Formula & Space group & Functional & net magnetization [Bohr magnetons per atom] \\
\hline
InSbTe & P-3m1, trigonal & r2SCAN+rVV10 & 0.0 \\